| compound | space group | theory | theoretical energy separation between the highest filled and lowest empty states [eV] |
|---|---|---|---|
| AgHg2InS4 | I-42m | PBEsol | 0.000 |